Calculated properties

* WSTe/MoTeS van der Waals heterostructure: r²SCAN+rVV10 with HSE06 band edges (remark: unreliable, as it has next to no gap; this method failed a lab check: barrier for holes) hole barrier from the lower sheet into the upper -1.15 eV
* MgBr2 on PdSe2: r²SCAN+rVV10 with HSE06 band edges (remark: this method failed a lab check: barrier for holes) hole barrier from the lower sheet into the upper 2.11 eV
* CH/MoSi2N4 van der Waals heterostructure: r²SCAN+rVV10 with HSE06 band edges (remark: this method failed a lab check: barrier for holes) hole barrier from the lower sheet into the upper -0.633 eV
* PtTe2/PtS2 van der Waals heterostructure: r²SCAN+rVV10 with HSE06 band edges (remark: this method failed a lab check: barrier for holes) hole barrier from the lower sheet into the upper -2.16 eV
* LaOI/phosphorene van der Waals heterostructure: r²SCAN+rVV10 with HSE06 band edges (remark: this method failed a lab check: barrier for holes) hole barrier from the lower sheet into the upper 1.62 eV
* Ca(OH)2/SbI3 van der Waals heterostructure: r²SCAN+rVV10 with HSE06 band edges (remark: this method failed a lab check: barrier for holes) hole barrier from the lower sheet into the upper -0.308 eV
* PtSTe/HfS2 van der Waals heterostructure: r²SCAN+rVV10 with HSE06 band edges (remark: unreliable, as it has next to no gap; this method failed a lab check: barrier for holes) hole barrier from the lower sheet into the upper -1.74 eV
* HfSe2/ZrSe2 van der Waals heterostructure: r²SCAN+rVV10 with HSE06 band edges (remark: this method failed a lab check: barrier for holes) hole barrier from the lower sheet into the upper -0.0973 eV
* LaOI/GeI2 van der Waals heterostructure: r²SCAN+rVV10 with HSE06 band edges (remark: this method failed a lab check: barrier for holes) hole barrier from the lower sheet into the upper 0.735 eV
* In2Se3-tet on HfNI: r²SCAN+rVV10 with HSE06 band edges (remark: this method failed a lab check: barrier for holes) hole barrier from the lower sheet into the upper 0.249 eV
* CdBr2/GaSe van der Waals heterostructure: r²SCAN+rVV10 with HSE06 band edges (remark: this method failed a lab check: barrier for holes) hole barrier from the lower sheet into the upper 1.57 eV
* WTeSe on WSe2: r²SCAN+rVV10 with HSE06 band edges (remark: this method failed a lab check: barrier for holes) hole barrier from the lower sheet into the upper 0.144 eV
* YOI/ZrS3 van der Waals heterostructure: r²SCAN+rVV10 with HSE06 band edges (remark: this method failed a lab check: barrier for holes) hole barrier from the lower sheet into the upper 0.219 eV
* MgAl2S4/PtSe2 van der Waals heterostructure: r²SCAN+rVV10 with HSE06 band edges (remark: this method failed a lab check: barrier for holes) hole barrier from the lower sheet into the upper 0.146 eV
* GeH/BiBrTe van der Waals heterostructure: r²SCAN+rVV10 with HSE06 band edges (remark: this method failed a lab check: barrier for holes) hole barrier from the lower sheet into the upper -0.827 eV
* BiOCl/MoSSe van der Waals heterostructure: r²SCAN+rVV10 with HSE06 band edges (remark: this method failed a lab check: barrier for holes) hole barrier from the lower sheet into the upper 2.65 eV
* CaI2/In2Se3-tet van der Waals heterostructure: r²SCAN+rVV10 with HSE06 band edges (remark: this method failed a lab check: barrier for holes) hole barrier from the lower sheet into the upper 1.60 eV
* PbBi2Te4 on GaS: r²SCAN+rVV10 with HSE06 band edges (remark: this method failed a lab check: barrier for holes) hole barrier from the lower sheet into the upper -1.26 eV
* MgAl2S4 on MgAl2Se4: r²SCAN+rVV10 with HSE06 band edges (remark: this method failed a lab check: barrier for holes) hole barrier from the lower sheet into the upper 0.574 eV
* MoS2/PtSTe van der Waals heterostructure: r²SCAN+rVV10 with HSE06 band edges (remark: this method failed a lab check: barrier for holes) hole barrier from the lower sheet into the upper 1.14 eV
* MgI2/Sb2Te3 van der Waals heterostructure: r²SCAN+rVV10 with HSE06 band edges (remark: this method failed a lab check: barrier for holes) hole barrier from the lower sheet into the upper 1.61 eV
* BN on In2Se3-tet: r²SCAN+rVV10 with HSE06 band edges (remark: this method failed a lab check: barrier for holes) hole barrier from the lower sheet into the upper 1.19 eV
* LaOCl/GaGeTe van der Waals heterostructure: r²SCAN+rVV10 with HSE06 band edges (remark: this method failed a lab check: barrier for holes) hole barrier from the lower sheet into the upper 2.77 eV
* SrFI/MoSe2 van der Waals heterostructure: r²SCAN+rVV10 with HSE06 band edges (remark: this method failed a lab check: barrier for holes) hole barrier from the lower sheet into the upper 1.62 eV
* TiNBr on WSi2N4: r²SCAN+rVV10 with HSE06 band edges (remark: unreliable, as it has next to no gap; this method failed a lab check: barrier for holes) hole barrier from the lower sheet into the upper 0.818 eV
* AlOCl/CdI2 van der Waals heterostructure: r²SCAN+rVV10 with HSE06 band edges (remark: this method failed a lab check: barrier for holes) hole barrier from the lower sheet into the upper 2.26 eV
* CaI2 on WTeS: r²SCAN+rVV10 with HSE06 band edges (remark: this method failed a lab check: barrier for holes) hole barrier from the lower sheet into the upper 1.05 eV
* PtSSe/PtSTe van der Waals heterostructure: r²SCAN+rVV10 with HSE06 band edges (remark: this method failed a lab check: barrier for holes) hole barrier from the lower sheet into the upper 0.915 eV
* MoTeSe on Mo0.5W0.5Se2: r²SCAN+rVV10 with HSE06 band edges (remark: this method failed a lab check: barrier for holes) hole barrier from the lower sheet into the upper 0.314 eV
* GaS/TiNBr van der Waals heterostructure: r²SCAN+rVV10 with HSE06 band edges (remark: this method failed a lab check: barrier for holes) hole barrier from the lower sheet into the upper -0.135 eV
* PtSe2 on HgI2: r²SCAN+rVV10 with HSE06 band edges (remark: this method failed a lab check: barrier for holes) hole barrier from the lower sheet into the upper -0.596 eV
* AlOCl on PdSe2: r²SCAN+rVV10 with HSE06 band edges (remark: this method failed a lab check: barrier for holes) hole barrier from the lower sheet into the upper 2.95 eV